First-principles data

the gas-phase dissociative electron attachment e⁻ + PFCl2 → PCl2⁻ + F by PBE0-D3(BJ)//ωB97X-D3(BJ) (remark: not checked against measurements) → thermochemical threshold energy at 0 K 3.35 eV
reaction CHF₂I(g) + e⁻ → CHFI⁺(g) + F⁻(g) + e⁻ by r²SCAN-D4//ωB97X-D3(BJ) (remark: not checked against measurements) → thermochemical threshold energy at 0 K 9.73 eV